Simulation summary

rev-vdW-DF2 gives the reaction Rh(C2H4)2(acac)* → Rh(CH3C(O)CHC(CH2)O)(C2H4)2* + H* on Rh(111) precovered with 15.9 Si per nm² (1.57 nm² cell, acac: acetylacetonate) (remark: this method missed its lab check on clean surfaces' barriers) a transition-state energy relative to the adsorbed reactant of 1.78 eV, a reverse activation energy relative to the separately adsorbed products of 2.71 eV and a transition-state energy relative to the gas-phase reactant of 0.78 eV.